With LDA (VWN), we obtain for tetragonal MgCo2B2 (I4/mmm, #139) a density of states within about 0.2 eV of the Fermi level of 0.286 states/eV per atom.